Calculated properties

Au2Zn (Fd-3m) by GGA-PBE → mean density of states in a window of roughly ±0.2 eV centred on EF 0.329 states/eV per atom
B4CeCo6Y (P6/mmm) by GGA-PBEsol (remark: without LO-TO splitting) → highest phonon wavenumber at q = 0 (without LO–TO splitting) 665 cm⁻¹
HfN5Nb2Ta2 (I4mm), +1.5% (001) biaxial strain, out-of-plane dimension fixed by r²SCAN → computed band gap 0.00 eV
CdZn3O4 (Amm2), on the lattice of MgZn3O4 by r²SCAN → average nearest-neighbour interatomic distance 1.930 Å, average distance from the Cd site to its 4 nearest neighbors 2.125 Å